DFT results

Within r²SCAN, ordered Sc₀.₅Al₀.₅N in P4/mmm (+0.8% biaxial strain in the (001) plane) is found to have an energy relative to the unstrained structure of 1.660 meV atom⁻¹ and an average of the two in-plane principal stresses (tension taken as positive) of 3.516 GPa. Pb₂MgSSe₂ in Imm2 (+1.5% uniaxial strain along [100]) was studied in PET-OMat-S (machine-learned potential), where its volume equals 26.2 Å³ per atom. Within GGA-PBEsol, Na₅H₄F in C2/m is found to have a calculated bandgap energy of 3.71 eV. CaZrSiGeO₇ in P1 was studied in rigid-ion Morse (force field), where its volume equals 13.1 Å³ per atom. Within GGA-PBEsol, AlPS₂Se₂ in C2 is found to have a Hill shear modulus of 14.72 GPa, a Hill-averaged Young's modulus of 36.30 GPa, a Voigt-Reuss-Hill Poisson ratio ν_VRH of 0.233, a longitudinal acoustic velocity (polycrystalline average) of 3.603 km s⁻¹ and an aggregate shear-wave velocity VS of 2.125 km s⁻¹. Sr₂BeSb₂ in Cmc2₁ was studied in r²SCAN, where its density ρ equals 4.429 g/cm³, its mean NN distance equals 2.799 Å, its cell parameter a equals 4.408 Å, its unit cell dimension b equals 18.46 Å, its unit-cell parameter c equals 7.884 Å and its Sb-site bond distance averaged over the first neighbor shell equals 2.498 Å. K₃PbSe₃ in C2/m was studied in PBEsol0, where its calculated bandgap energy equals 1.90 eV. Within GGA-PBEsol, Ga₄PNAs₂ in Pm is found to have a volume of 18.8 Å³ per atom. wurtzite indium monoantimonide (-0.75% uniaxial strain along [0001]) was studied in GGA-PBEsol, where its energy relative to the unstrained structure equals 0.458 meV atom⁻¹ and its uniaxial stress (tension positive) equals -0.565 GPa. Sr₂TaNbO₇ in Cm was studied in TPSS (remark: doubtful: it includes the strain energy of another functional's geometry), where its formation energy equals -2.96 eV atom⁻¹. Within PET-OMAD-S (machine-learned potential), NbMo₂C₂ in R-3m is found to have a volume of 11.8 Å³ per atom. Ca₂PdSe in R-3m was studied in LDA+SOC (remark: doubtful), where its hole effective mass (harmonic mean over directions) equals 0.140 m0. Within AM05, Ag3NbSe4 in P-43m is found to have a formation energy of -0.41 eV atom⁻¹. Within GGA-PBEsol, Hg₂SiTe₄ in I-42m is found to have a volume of 33.1 Å³ per atom. Within r²SCAN, CuAgCdSnSSe₃ in P1 is found to have a density ρ of 5.512 g/cm³, a mean NN distance of 2.418 Å, a cell parameter a of 5.901 Å, a unit cell dimension b of 5.926 Å, a unit-cell parameter c of 7.112 Å and an average nearest-neighbor distance around Ag (CN = 4) of 2.620 Å. Within GGA-PBEsol, Ag₂GaBTe₄ in I-4 is found to have a formation energy of -0.01 eV atom⁻¹. Within r²SCAN, scandium oxysulphide (Sc₂O₂S) in P-3m1 is found to have a cell parameter a of 3.532 Å, a unit-cell parameter c of 6.257 Å, a density ρ of 3.783 g/cm³ and a mean NN distance of 2.228 Å. Hf₂Ti₂O in P4/mmm (+1% uniaxial strain along [110]) was studied in GGA-PBEsol, where its minimum optical phonon frequency ω_min at the Γ point (imaginary modes negative) equals 128.2 cm⁻¹. Si₂GeC in C2/m was studied in r²SCAN, where its density of states within about 0.4 eV of the Fermi energy equals 0.097 states/eV per atom, its highest zone-center phonon frequency of the computed cell equals 739.6 cm⁻¹ and its energy of mixing ΔE_mix (reference states: SiGe and SiC, both in space group C2/m) equals 110.5 meV atom⁻¹. Within GGA-PBEsol, BaLaCu2Bi2 in P-3m1 is found to have a B0 of 55 GPa. Within HSE, Ti₃RuZn₂ in P4/mmm is found to have a volume of 14.9 Å³ per atom. CsCu₃S₂ in C2/m (on the lattice of TlCu3S2) was studied in GGA-PBEsol, where its minimum optical phonon frequency ω_min at the Γ point (imaginary modes negative) equals 33.28 cm⁻¹. CsKBr2 in Fm-3m was studied in GGA-PBEsol, where its B0 equals 17 GPa. In3AlP3Sb in Pmm2 (+3% biaxial strain in the (100) plane, other dimensions held) was studied in r2SCAN50, where its calculated Eg (direct) equals 3.003 eV, its energy relative to the unstrained structure equals 24.78 meV atom⁻¹ and its average of the two in-plane principal stresses (tension taken as positive) equals 4.849 GPa. Within GGA-PBEsol, Sr4S3Se in P4/mmm (at 0.5 GPa) is found to have a total (electronic + ionic) dielectric constant of 11.5. Within HSE, In₂AlGaTe₄ in Cm is found to have a density ρ of 5.362 g/cm³, a mean NN distance of 2.768 Å, a cell parameter a of 6.901 Å, a unit cell dimension b of 12.62 Å, a unit-cell parameter c of 6.862 Å and an angle β between the conventional lattice vectors a and c of 119.9 °. Within r2SCAN+SOC, Al2PSb in R3m is found to have a formation energy of -0.42 eV atom⁻¹. molybdenum dinitride (MoN₂) in P-6m2 (-2% biaxial strain in the (0001) plane) was studied in PET-MAD-S 1.6 (machine-learned potential), where its volume equals 9.0 Å³ per atom. ordered Ga₀.₂Al₀.₈N in Imm2 (+1% uniaxial strain along [100]) was studied in PET-OMAD-S (machine-learned potential), where its volume equals 10.7 Å³ per atom. Sr4GeTeI2 in P2/m (+3% uniaxial strain along [100], other dimensions held) was studied in GGA-PBEsol, where its energy relative to the unstrained structure equals 4.532 meV atom⁻¹ and its uniaxial stress (tension positive) equals 1.282 GPa. Within AM05, TiNbWAg in Pmmm is found to have a density of states within about 0.2 eV of the Fermi energy of 0.865 states/eV per atom and an average band velocity magnitude at EF of 3.665 10⁵ m/s. Within r2SCAN0, ScGaAl₂N₄ in P3m1 (-1% uniaxial strain along [0001]) is found to have a calculated Eg (direct) of 5.395 eV.